Relaxed structures from a DFT study of an ordered monolayer of the carboxylic acid C7HF5O2 (R-COOH → RCOO* + H*, R = pentafluorophenyl, H* on a surface anion) on bare Cu2O(111)

They can include metastable forms, forms that only their symmetry keeps from distorting, and reference structures, such as a clean host or a free molecule. Many lattices were held, and may come from another functional. Learned potentials proposed many of the starting structures, and made any amorphous part.

A slab (14 C, 32 Cu, 10 F, 2 H and 20 O atoms), relaxed in rev-vdW-DF2 with the first 24 atoms held:
78
Lattice="0 10.3618 0 -5.9824 0 0 0 0 36" pbc="T T F"
O -2.482 1.739 1
O -5.474 6.92 1
Cu -1.04 2.603 1.627
Cu -4.031 7.784 1.627
Cu -2.604 0.077 1.687
Cu -3.858 2.662 1.716
Cu -5.595 5.258 1.687
Cu -0.867 7.843 1.716
O -5.477 3.472 2.111
O -2.486 8.653 2.111
Cu -2.011 4.684 2.224
Cu -5.002 9.865 2.224
O -0.15 0.395 3.472
O -3.141 5.576 3.472
Cu -5.933 3.676 3.914
Cu -2.941 8.857 3.914
Cu -4.649 1.229 4.211
Cu -1.657 1.218 4.158
Cu -4.649 6.399 4.158
Cu -1.658 6.41 4.211
Cu -3.211 3.872 4.253
Cu -0.219 9.053 4.253
O -3.14 2.11 4.836
O -0.149 7.291 4.836
O -0.228 3.834 5.782
O -3.219 9.01 5.783
Cu -4.731 4.693 6.548
Cu -1.712 4.701 6.531
Cu -4.702 9.88 6.53
Cu -1.741 9.874 6.546
Cu -0.231 2.129 6.559
Cu -3.222 7.306 6.56
Cu -3.199 2.12 6.673
Cu -0.209 7.302 6.673
O -0.232 0.382 7.235
O -3.223 5.561 7.243
O -3.226 2.143 8.514
O -0.236 7.329 8.514
Cu -3.186 0.347 8.945
Cu -1.655 3.026 8.925
Cu -0.198 5.533 8.944
Cu -4.648 8.209 8.931
Cu -5.974 0.299 9.078
Cu -4.727 3.025 9.137
Cu -2.984 5.478 9.087
Cu -1.735 8.208 9.139
O -0.245 3.879 9.817
O -3.236 9.058 9.823
H -0.653 4.077 10.812
H -3.644 9.259 10.818
O -5.9 0.495 10.904
O -2.914 5.677 10.915
C -5.268 0.085 11.943
C -2.275 5.263 11.948
O -1.318 4.435 11.971
O -4.308 9.621 11.975
F -1.865 1.426 12.293
F -4.844 6.617 12.325
C -5.731 0.716 13.221
C -2.727 5.888 13.233
C -0.975 1.41 13.307
C -3.95 6.585 13.335
F -3.739 0.086 14.414
C -4.928 0.726 14.376
F -0.728 5.241 14.408
C -1.917 5.881 14.384
C -1.349 2.101 14.454
F -2.526 2.763 14.495
C -4.318 7.261 14.493
F -5.492 7.926 14.55
C -5.29 1.416 15.529
C -2.274 6.554 15.549
C -0.513 2.116 15.567
C -3.478 7.254 15.603
F -4.475 1.424 16.601
F -1.456 6.541 16.619
F -0.869 2.795 16.668
F -3.83 7.913 16.719

A slab (14 C, 32 Cu, 10 F, 2 H and 20 O atoms), relaxed in rev-vdW-DF2 with the first 24 atoms held:
78
Lattice="0 10.3618 0 -5.9824 0 0 0 0 36" pbc="T T F"
O -2.482 1.739 1
O -5.474 6.92 1
Cu -1.04 2.603 1.627
Cu -4.031 7.784 1.627
Cu -2.604 0.077 1.687
Cu -3.858 2.662 1.716
Cu -5.595 5.258 1.687
Cu -0.867 7.843 1.716
O -5.477 3.472 2.111
O -2.486 8.653 2.111
Cu -2.011 4.684 2.224
Cu -5.002 9.865 2.224
O -0.15 0.395 3.472
O -3.141 5.576 3.472
Cu -5.933 3.676 3.914
Cu -2.941 8.857 3.914
Cu -4.649 1.229 4.211
Cu -1.657 1.218 4.158
Cu -4.649 6.399 4.158
Cu -1.658 6.41 4.211
Cu -3.211 3.872 4.253
Cu -0.219 9.053 4.253
O -3.14 2.11 4.836
O -0.149 7.291 4.836
O -0.233 3.821 5.781
O -3.232 9.013 5.78
Cu -4.729 4.688 6.528
Cu -1.704 4.696 6.54
Cu -4.708 9.877 6.542
Cu -1.744 9.876 6.536
Cu -0.217 2.118 6.559
Cu -3.221 7.306 6.55
Cu -3.169 2.142 6.671
Cu -0.194 7.28 6.672
O -0.233 0.377 7.247
O -3.217 5.56 7.226
O -3.209 2.175 8.511
O -0.269 7.28 8.513
Cu -3.252 0.352 8.831
Cu -0.284 5.476 8.925
Cu -1.817 8.184 8.936
Cu -4.777 3.023 8.987
Cu -0.429 0.258 9.096
Cu -3.467 5.459 9.067
Cu -4.759 8.198 9.095
Cu -1.713 3.039 9.16
O -3.252 9.067 9.742
O -0.209 3.857 9.869
H -2.953 9.394 10.713
O -0.437 0.403 10.939
H -5.816 4.17 10.884
O -3.568 5.662 10.89
C -1.326 0.335 11.863
C -4.303 5.462 11.919
O -2.417 10.072 11.858
O -5.298 4.674 11.997
F -1.791 6.95 12.183
F -2.954 2.475 12.793
C -0.983 1.159 13.075
C -3.929 6.287 13.109
C -2.722 7.019 13.159
C -1.812 2.207 13.477
F -4.954 10.305 13.453
C -5.78 0.96 13.784
C -4.79 6.437 14.213
C -2.407 7.846 14.23
F -1.239 8.523 14.242
F -5.978 5.802 14.27
C -1.479 3.036 14.544
C -5.429 1.772 14.858
F -2.294 4.054 14.896
C -0.29 2.816 15.238
C -4.486 7.266 15.289
C -3.289 7.978 15.298
F -4.281 1.551 15.533
F -5.937 3.606 16.273
F -5.35 7.395 16.314
F -2.986 8.784 16.326

A slab (14 C, 32 Cu, 10 F, 2 H and 20 O atoms), relaxed in rev-vdW-DF2 with the first 24 atoms held:
78
Lattice="0 10.3618 0 -5.9824 0 0 0 0 36" pbc="T T F"
O -2.482 1.739 1
O -5.474 6.92 1
Cu -1.04 2.603 1.627
Cu -4.031 7.784 1.627
Cu -2.604 0.077 1.687
Cu -3.858 2.662 1.716
Cu -5.595 5.258 1.687
Cu -0.867 7.843 1.716
O -5.477 3.472 2.111
O -2.486 8.653 2.111
Cu -2.011 4.684 2.224
Cu -5.002 9.865 2.224
O -0.15 0.395 3.472
O -3.141 5.576 3.472
Cu -5.933 3.676 3.914
Cu -2.941 8.857 3.914
Cu -4.649 1.229 4.211
Cu -1.657 1.218 4.158
Cu -4.649 6.399 4.158
Cu -1.658 6.41 4.211
Cu -3.211 3.872 4.253
Cu -0.219 9.053 4.253
O -3.14 2.11 4.836
O -0.149 7.291 4.836
O -0.238 3.826 5.781
O -3.219 9.007 5.782
Cu -4.74 4.695 6.547
Cu -1.72 4.686 6.527
Cu -3.187 7.3 6.549
Cu -4.692 9.885 6.543
Cu -1.731 9.864 6.529
Cu -0.249 2.119 6.551
Cu -3.281 2.117 6.669
Cu -0.1 7.3 6.673
O -0.232 0.378 7.235
O -3.219 5.558 7.233
O -3.425 2.125 8.508
O -0.055 7.306 8.516
Cu -3.27 0.32 8.876
Cu -0.204 5.499 8.878
Cu -1.863 2.992 8.974
Cu -1.618 8.175 8.973
Cu -0.363 0.306 9.09
Cu -4.918 3.015 9.121
Cu -3.107 5.483 9.088
Cu -4.552 8.198 9.138
O -0.438 3.873 9.79
O -3.044 9.056 9.789
H -0.749 4.23 10.772
H -2.731 9.415 10.774
O -0.319 0.468 10.929
O -3.174 5.634 10.926
C -1.163 0.336 11.887
O -1.25 4.862 11.898
C -2.333 5.508 11.888
O -2.24 10.043 11.896
F -2.773 2.417 12.954
F -0.746 7.602 12.966
C -0.791 1.106 13.122
C -2.719 6.274 13.12
F -4.718 5.012 13.381
F -4.769 10.218 13.399
C -1.609 2.133 13.591
C -1.914 7.309 13.593
C -5.572 0.87 13.791
C -3.925 6.032 13.779
C -1.241 2.921 14.677
C -2.298 8.096 14.675
C -5.188 1.637 14.886
C -4.325 6.797 14.869
F -2.036 3.927 15.096
F -1.514 9.108 15.101
C -0.03 2.675 15.322
C -3.511 7.84 15.312
F -4.026 1.388 15.524
F -5.49 6.538 15.498
F -5.637 3.437 16.363
F -3.9 8.6 16.351

A slab (14 C, 32 Cu, 10 F, 2 H and 20 O atoms), relaxed in rev-vdW-DF2 with the first 24 atoms held:
78
Lattice="0 10.3618 0 -5.9824 0 0 0 0 36" pbc="T T F"
O -2.482 1.739 1
O -5.474 6.92 1
Cu -1.04 2.603 1.627
Cu -4.031 7.784 1.627
Cu -2.604 0.077 1.687
Cu -3.858 2.662 1.716
Cu -5.595 5.258 1.687
Cu -0.867 7.843 1.716
O -5.477 3.472 2.111
O -2.486 8.653 2.111
Cu -2.011 4.684 2.224
Cu -5.002 9.865 2.224
O -0.15 0.395 3.472
O -3.141 5.576 3.472
Cu -5.933 3.676 3.914
Cu -2.941 8.857 3.914
Cu -4.649 1.229 4.211
Cu -1.657 1.218 4.158
Cu -4.649 6.399 4.158
Cu -1.658 6.41 4.211
Cu -3.211 3.872 4.253
Cu -0.219 9.053 4.253
O -3.14 2.11 4.836
O -0.149 7.291 4.836
O -0.228 3.839 5.781
O -3.236 9.007 5.78
Cu -0.197 2.13 6.546
Cu -4.718 4.688 6.528
Cu -4.719 9.87 6.517
Cu -1.759 9.879 6.541
Cu -1.698 4.714 6.55
Cu -3.247 7.302 6.554
Cu -3.095 2.121 6.674
Cu -0.315 7.309 6.67
O -0.238 0.382 7.216
O -3.222 5.562 7.243
O -3.047 2.142 8.515
O -0.466 7.341 8.51
Cu -3.198 0.35 8.942
Cu -4.623 3.025 8.931
Cu -0.302 5.548 8.927
Cu -4.876 8.212 8.956
Cu -0.03 0.396 9.061
Cu -1.557 3.034 9.124
Cu -3.462 5.552 9.089
Cu -1.958 8.217 9.141
O -0.06 3.901 9.783
O -3.457 9.077 9.823
H -5.693 4.139 10.796
H -3.819 9.324 10.817
O -5.95 0.687 10.874
O -3.556 5.814 10.91
C -5.323 0.308 11.928
C -4.248 5.472 11.934
O -5.15 4.581 11.976
O -4.428 9.776 11.998
F -1.845 1.791 12.238
F -1.832 7.082 12.332
C -5.713 1.066 13.16
C -0.925 1.811 13.229
C -3.948 6.261 13.171
C -2.789 7.056 13.287
F -0.026 5.624 14.242
C -4.852 6.322 14.248
F -3.679 0.502 14.312
C -4.862 1.154 14.276
C -1.239 2.606 14.326
F -2.388 3.317 14.342
C -2.552 7.862 14.395
F -1.434 8.617 14.456
C -5.163 1.946 15.381
C -0.365 2.679 15.407
C -4.628 7.126 15.362
C -3.473 7.902 15.438
F -4.306 2.021 16.418
F -5.529 7.164 16.364
F -0.657 3.455 16.462
F -3.254 8.687 16.504

A slab (32 Cu and 16 O atoms), relaxed in rev-vdW-DF2 with the first 24 atoms held:
48
Lattice="0 10.3618 0 -5.9824 0 0 0 0 36" pbc="T T F"
O -2.482 1.739 1
O -5.474 6.92 1
Cu -1.04 2.603 1.627
Cu -4.031 7.784 1.627
Cu -2.604 0.077 1.687
Cu -3.858 2.662 1.716
Cu -5.595 5.258 1.687
Cu -0.867 7.843 1.716
O -5.477 3.472 2.111
O -2.486 8.653 2.111
Cu -2.011 4.684 2.224
Cu -5.002 9.865 2.224
O -0.15 0.395 3.472
O -3.141 5.576 3.472
Cu -5.933 3.676 3.914
Cu -2.941 8.857 3.914
Cu -4.649 1.229 4.211
Cu -1.657 1.218 4.158
Cu -4.649 6.399 4.158
Cu -1.658 6.41 4.211
Cu -3.211 3.872 4.253
Cu -0.219 9.053 4.253
O -3.14 2.11 4.836
O -0.149 7.291 4.836
O -0.28 3.788 5.759
O -3.197 8.969 5.77
Cu -1.789 4.711 6.377
Cu -1.668 9.874 6.377
Cu -0.215 2.075 6.506
Cu -4.758 4.641 6.462
Cu -3.233 7.253 6.509
Cu -4.687 9.837 6.466
Cu -3.12 1.871 6.689
Cu -0.273 7.051 6.686
O -0.175 0.347 7.194
O -3.293 5.524 7.192
O -3.073 1.514 8.537
O -0.382 6.71 8.534
Cu -2.832 4.396 8.665
Cu -0.613 9.59 8.681
Cu -4.563 2.522 9.012
Cu -0.308 4.914 9.037
Cu -4.874 7.711 9.031
Cu -1.543 2.406 9.101
Cu -1.908 7.598 9.108
Cu -3.146 10.084 9.05
O -0.074 3.254 9.751
O -3.379 8.43 9.779

A slab (14 C, 48 Cu, 10 F, 2 H and 28 O atoms), relaxed in rev-vdW-DF2 with the first 36 atoms held:
102
Lattice="-2.9912 15.5427 0 -5.9824 0 0 0 0 36" pbc="T T F"
O -2.482 1.739 1
O -5.474 6.92 1
O -2.482 12.101 1
Cu -1.04 2.603 1.627
Cu -4.031 7.784 1.627
Cu -7.022 12.965 1.627
Cu -2.604 0.077 1.687
Cu -3.858 2.662 1.716
Cu -5.595 5.258 1.687
Cu -6.849 7.843 1.716
Cu -2.604 10.439 1.687
Cu -3.858 13.024 1.716
O -5.477 3.472 2.111
O -2.486 8.653 2.111
O -5.477 13.834 2.111
Cu -2.011 4.684 2.224
Cu -5.002 9.865 2.224
Cu -7.993 15.046 2.224
O -0.15 0.395 3.472
O -3.141 5.576 3.472
O -6.132 10.757 3.472
Cu -5.933 3.676 3.914
Cu -2.941 8.857 3.914
Cu -5.933 14.038 3.914
Cu -4.649 1.229 4.211
Cu -1.657 1.218 4.158
Cu -4.649 6.399 4.158
Cu -1.658 6.41 4.211
Cu -7.64 11.579 4.158
Cu -4.649 11.591 4.211
Cu -3.211 3.872 4.253
Cu -6.202 9.053 4.253
Cu -3.211 14.234 4.253
O -3.14 2.11 4.836
O -6.132 7.291 4.836
O -3.14 12.472 4.836
O -6.171 3.799 5.774
O -3.318 9.067 5.759
O -6.206 14.192 5.784
Cu -4.657 4.683 6.418
Cu -3.256 7.326 6.425
Cu -1.66 4.685 6.491
Cu -7.817 9.901 6.54
Cu -4.814 9.904 6.516
Cu -7.69 15.063 6.527
Cu -4.727 15.062 6.546
Cu -6.186 2.107 6.568
Cu -6.254 12.489 6.568
Cu -3.159 2.185 6.682
Cu -6.408 7.285 6.671
Cu -3.247 12.431 6.676
O -3.161 5.591 7.09
O -0.222 0.37 7.256
O -6.313 10.746 7.275
O -3.188 2.298 8.528
O -6.73 7.308 8.51
O -3.299 12.407 8.526
Cu -4.009 5.859 8.773
Cu -7.707 13.34 8.841
Cu -3.246 0.485 8.884
Cu -1.602 3.125 9.016
Cu -4.707 3.241 9.049
Cu -3.459 10.615 8.955
Cu -4.813 13.351 9.029
Cu -0.142 0.179 9.102
Cu -6.409 5.586 9.125
Cu -5.149 8.109 9.056
Cu -2.324 8.072 9.112
Cu -6.23 10.724 9.134
O -6.298 14.307 9.641
O -6.183 3.943 9.842
O -3.734 9.008 9.84
H -6.625 14.458 10.631
O -3.317 15.527 10.929
O -6.399 10.686 10.987
H -4.233 9.397 11.073
O -7.363 14.758 11.883
C -8.565 15.121 11.901
O -4.659 9.658 12.042
C -5.807 10.265 12.019
F -2.334 11.686 12.371
F -4.873 13.503 12.368
C -3.324 15.101 13.214
C -6.481 10.442 13.329
C -7.718 11.117 13.433
C -4.488 14.345 13.359
F -4.777 1.078 14.209
C -5.899 0.326 14.3
C -5.955 9.916 14.53
C -5.235 14.376 14.53
F -4.791 9.24 14.563
C -2.401 11.24 14.646
F -3.586 11.883 14.71
F -6.338 13.607 14.675
C -0.651 0.379 15.484
C -4.815 15.174 15.593
C -6.61 10.051 15.751
C -7.834 10.712 15.81
F -0.245 1.149 16.511
F -5.533 15.203 16.731
F -6.069 9.537 16.87
F -2.499 10.842 16.976

A slab (14 C, 48 Cu, 10 F, 2 H and 28 O atoms), relaxed in rev-vdW-DF2 with the first 36 atoms held:
102
Lattice="8.9736 5.1809 0 0 10.3618 0 0 0 36" pbc="T T F"
O 0.509 6.92 1
O 6.491 6.92 1
O 3.5 12.101 1
Cu 1.951 7.784 1.627
Cu 7.934 7.784 1.627
Cu 4.942 12.965 1.627
Cu 2.124 2.662 1.716
Cu 0.387 5.258 1.687
Cu 6.369 5.258 1.687
Cu 5.116 7.843 1.716
Cu 3.378 10.439 1.687
Cu 8.107 13.024 1.716
O 0.505 3.472 2.111
O 3.496 8.653 2.111
O 6.487 13.834 2.111
Cu 3.972 4.684 2.224
Cu 0.98 9.865 2.224
Cu 6.963 9.865 2.224
O 2.842 5.576 3.472
O 8.824 5.576 3.472
O 5.833 10.757 3.472
Cu 0.05 3.676 3.914
Cu 6.032 3.676 3.914
Cu 3.041 8.857 3.914
Cu 1.334 1.229 4.211
Cu 1.334 6.399 4.158
Cu 4.325 6.41 4.211
Cu 7.316 6.399 4.158
Cu 4.325 11.579 4.158
Cu 7.316 11.591 4.211
Cu 2.772 3.872 4.253
Cu 5.763 9.053 4.253
Cu 8.754 14.234 4.253
O 2.842 2.11 4.836
O 5.833 7.291 4.836
O 8.824 12.472 4.836
O 5.816 3.889 5.78
O 8.754 8.936 5.781
O 2.712 9.06 5.754
Cu 1.168 9.95 6.343
Cu 1.29 4.613 6.501
Cu 4.297 4.734 6.48
Cu 2.716 7.335 6.509
Cu 7.262 9.81 6.497
Cu 4.218 9.916 6.5
Cu 5.853 12.524 6.511
Cu 7.31 4.696 6.556
Cu 8.759 7.262 6.602
Cu 3.009 2.177 6.682
Cu 5.607 7.248 6.678
Cu 8.805 12.253 6.673
O 5.781 10.759 7.137
O 2.765 5.571 7.165
O 8.735 5.575 7.377
O 3.238 2.316 8.517
O 5.361 7.378 8.51
O 8.805 11.951 8.509
Cu 0.9 10.189 8.776
Cu 1.475 2.741 8.935
Cu 4.777 3.267 8.901
Cu 7.063 7.965 8.935
Cu 3.816 8.412 8.875
Cu 8.731 10.144 8.899
Cu 2.584 5.361 9.01
Cu 1.306 7.799 9.025
Cu 5.873 10.519 8.976
Cu 7.494 13.181 8.968
Cu 3.167 10.929 9.253
O 6.304 4.085 9.638
O 8.755 8.395 9.688
O 2.328 9.237 9.683
Cu 4.901 6.216 9.879
H 6.243 3.996 10.615
H 8.754 8.474 10.666
O 2.372 4.748 10.785
O 5.951 9.976 10.757
O 4.065 11.085 11.347
O 4.473 5.284 11.456
C 4.911 10.175 11.512
C 3.367 4.657 11.584
F 7.031 8.465 12.6
C 4.716 9.133 12.577
C 3.242 3.694 12.708
F 0.842 3.819 12.717
F 5.618 3.341 12.825
F 2.361 9.602 12.763
C 5.753 8.283 13.006
C 3.435 8.858 13.093
C 1.988 3.263 13.177
C 4.369 3.063 13.26
C 5.536 7.219 13.876
C 3.197 7.786 13.953
C 1.857 2.274 14.143
C 4.257 12.425 14.22
F 6.554 6.421 14.251
C 4.25 6.963 14.343
F 1.951 7.535 14.404
F 0.64 1.895 14.574
F 5.357 11.799 14.684
C 2.999 12.029 14.664
F 4.025 5.92 15.164
F 2.885 11.044 15.57

A slab (14 C, 48 Cu, 10 F, 2 H and 28 O atoms), relaxed in rev-vdW-DF2 with the first 36 atoms held:
102
Lattice="-2.9912 15.5427 0 -5.9824 0 0 0 0 36" pbc="T T F"
O -2.482 1.739 1
O -5.474 6.92 1
O -2.482 12.101 1
Cu -1.04 2.603 1.627
Cu -4.031 7.784 1.627
Cu -7.022 12.965 1.627
Cu -2.604 0.077 1.687
Cu -3.858 2.662 1.716
Cu -5.595 5.258 1.687
Cu -6.849 7.843 1.716
Cu -2.604 10.439 1.687
Cu -3.858 13.024 1.716
O -5.477 3.472 2.111
O -2.486 8.653 2.111
O -5.477 13.834 2.111
Cu -2.011 4.684 2.224
Cu -5.002 9.865 2.224
Cu -7.993 15.046 2.224
O -0.15 0.395 3.472
O -3.141 5.576 3.472
O -6.132 10.757 3.472
Cu -5.933 3.676 3.914
Cu -2.941 8.857 3.914
Cu -5.933 14.038 3.914
Cu -4.649 1.229 4.211
Cu -1.657 1.218 4.158
Cu -4.649 6.399 4.158
Cu -1.658 6.41 4.211
Cu -7.64 11.579 4.158
Cu -4.649 11.591 4.211
Cu -3.211 3.872 4.253
Cu -6.202 9.053 4.253
Cu -3.211 14.234 4.253
O -3.14 2.11 4.836
O -6.132 7.291 4.836
O -3.14 12.472 4.836
O -6.181 3.792 5.776
O -3.311 9.064 5.76
O -6.192 14.195 5.786
Cu -4.668 4.684 6.413
Cu -3.261 7.323 6.43
Cu -1.673 4.68 6.483
Cu -7.811 9.896 6.548
Cu -4.806 9.903 6.512
Cu -7.677 15.064 6.529
Cu -6.185 2.1 6.568
Cu -6.236 12.486 6.564
Cu -4.711 15.058 6.55
Cu -3.164 2.198 6.681
Cu -6.397 7.263 6.671
Cu -3.208 12.446 6.678
O -3.173 5.586 7.09
O -0.21 0.367 7.267
O -6.304 10.743 7.272
O -3.203 2.319 8.527
O -6.708 7.256 8.51
O -3.218 12.419 8.529
Cu -3.996 5.781 8.797
Cu -7.632 13.363 8.837
Cu -3.212 0.499 8.859
Cu -3.392 10.613 8.902
Cu -5.123 8.079 8.997
Cu -4.726 13.38 9.012
Cu -0.054 0.227 9.115
Cu -1.626 3.13 9.064
Cu -4.727 3.227 9.092
Cu -2.292 8.05 9.083
Cu -6.147 10.807 9.125
Cu -6.4 5.551 9.17
O -6.213 14.324 9.624
O -3.714 8.997 9.763
O -6.198 3.913 9.908
H -6.542 14.484 10.623
O -0.136 0.188 10.962
H -4.203 9.346 10.981
O -6.158 10.978 10.98
O -7.206 14.818 11.858
C -8.337 15.365 11.917
O -4.598 9.636 11.967
C -5.552 10.51 11.987
F -8.058 11.867 12.532
F -4.712 14.148 12.934
C -5.904 0.115 13.284
C -5.954 11.001 13.328
C -7.173 11.684 13.53
C -4.106 15.076 13.709
F -4.098 1.584 13.781
C -5.255 0.987 14.156
F -3.935 10.22 14.387
C -5.13 10.839 14.461
C -7.538 12.169 14.78
F -2.729 12.814 14.945
C -4.655 15.373 14.952
C -5.78 1.294 15.409
F -5.809 14.792 15.357
C -5.485 11.332 15.712
C -1.005 0.716 15.803
C -6.698 11.996 15.875
F -5.141 2.147 16.233
F -4.656 11.178 16.762
F -1.531 1.004 17.007
F -7.052 12.474 17.075

A slab (48 Cu and 24 O atoms), relaxed in rev-vdW-DF2 with the first 36 atoms held:
72
Lattice="-2.9912 15.5427 0 -5.9824 0 0 0 0 36" pbc="T T F"
O -2.482 1.739 1
O -5.474 6.92 1
O -2.482 12.101 1
Cu -1.04 2.603 1.627
Cu -4.031 7.784 1.627
Cu -7.022 12.965 1.627
Cu -2.604 0.077 1.687
Cu -3.858 2.662 1.716
Cu -5.595 5.258 1.687
Cu -6.849 7.843 1.716
Cu -2.604 10.439 1.687
Cu -3.858 13.024 1.716
O -5.477 3.472 2.111
O -2.486 8.653 2.111
O -5.477 13.834 2.111
Cu -2.011 4.684 2.224
Cu -5.002 9.865 2.224
Cu -7.993 15.046 2.224
O -0.15 0.395 3.472
O -3.141 5.576 3.472
O -6.132 10.757 3.472
Cu -5.933 3.676 3.914
Cu -2.941 8.857 3.914
Cu -5.933 14.038 3.914
Cu -4.649 1.229 4.211
Cu -1.657 1.218 4.158
Cu -4.649 6.399 4.158
Cu -1.658 6.41 4.211
Cu -7.64 11.579 4.158
Cu -4.649 11.591 4.211
Cu -3.211 3.872 4.253
Cu -6.202 9.053 4.253
Cu -3.211 14.234 4.253
O -3.14 2.11 4.836
O -6.132 7.291 4.836
O -3.14 12.472 4.836
O -3.326 9.03 5.749
O -6.113 3.844 5.774
O -6.203 14.21 5.766
Cu -6.184 2.083 6.402
Cu -3.192 7.275 6.384
Cu -6.255 12.448 6.393
Cu -4.599 4.698 6.461
Cu -1.582 4.749 6.502
Cu -7.837 9.902 6.492
Cu -4.824 9.885 6.461
Cu -7.699 15.079 6.461
Cu -4.717 15.068 6.503
Cu -2.982 2.225 6.694
Cu -6.316 7.399 6.695
Cu -3.083 12.597 6.698
O -0.223 0.372 7.194
O -3.104 5.562 7.169
O -6.326 10.732 7.175
O -2.703 2.431 8.543
O -6.544 7.566 8.556
O -2.942 12.778 8.562
Cu -5.342 1.223 8.667
Cu -3.718 6.438 8.751
Cu -5.742 11.611 8.762
Cu -1.076 3.217 9.016
Cu -2.155 8.411 9.032
Cu -3.304 11.015 9.042
Cu -2.911 0.656 9.053
Cu -4.236 3.337 9.092
Cu -6.098 5.822 9.05
Cu -5.007 8.49 9.085
Cu -7.34 13.624 9.069
Cu -4.493 13.657 9.106
O -3.548 9.356 9.744
O -5.697 4.19 9.751
O -5.933 14.535 9.784
